Simulation summary

Within r²SCAN, Be2Si2Sb3P (space group No. 5) is found to have a shear modulus of 51 GPa and a modulus of elasticity in tension of 123 GPa. Sc5Si2Te2 (space group No. 64) was studied in r²SCAN, where its shear modulus equals 48 GPa and its modulus of elasticity in tension equals 119 GPa. Mn6FeRh (space group P4/mmm) was studied in r²SCAN, where its shear modulus equals 78 GPa and its modulus of elasticity in tension equals 191 GPa. Within r²SCAN, Ga2BaO4 (space group No. 173) is found to have a shear modulus of 35 GPa and a modulus of elasticity in tension of 92 GPa. Within r²SCAN, La3ScIn4 (space group P4/mmm) is found to have a shear modulus of 25 GPa and a modulus of elasticity in tension of 65 GPa. Ca2MnTiO5 (space group Ima2) was studied in r²SCAN+U, where its shear modulus equals 56 GPa and its modulus of elasticity in tension equals 148 GPa. ZrLi2N2 (space group No. 164) was studied in r²SCAN, where its shear modulus equals 122 GPa and its modulus of elasticity in tension equals 285 GPa. Within r²SCAN, ZnSc2S (space group No. 194) is found to have a shear modulus of 43 GPa and a modulus of elasticity in tension of 110 GPa. Within r²SCAN, Cu2HgIn2S5 (space group Cm) is found to have a shear modulus of 24 GPa and a modulus of elasticity in tension of 64 GPa. Within r²SCAN, NiWB2 (space group No. 62) is found to have a shear modulus of 169 GPa and a modulus of elasticity in tension of 432 GPa. Within r²SCAN, RuBaB (space group No. 129) is found to have a shear modulus of 17 GPa and a modulus of elasticity in tension of 43 GPa. Within r²SCAN+U, FeMgCaNaSi4O12 (space group No. 5) is found to have a shear modulus of 72 GPa and a modulus of elasticity in tension of 179 GPa. Co4ZnSi3 (space group R3) was studied in r²SCAN, where its shear modulus equals 122 GPa and its modulus of elasticity in tension equals 308 GPa. Zn2CdMgO4 (space group No. 31) was studied in r²SCAN, where its shear modulus equals 36 GPa and its modulus of elasticity in tension equals 98 GPa. Ti3RhS6 (space group No. 148) was studied in r²SCAN, where its shear modulus equals 59 GPa and its modulus of elasticity in tension equals 145 GPa. Within r²SCAN, Hf4ScN4 (space group No. 87) is found to have a shear modulus of 140 GPa and a modulus of elasticity in tension of 347 GPa.